{"formula": "Hf3VCN3", "sg": "Pmmm", "case": "lattice parameters set to Hf3TiCN3 values", "xc": "PBEsol", "remark": "doubtful", "magnetic moment [μB/atom]": 0.19}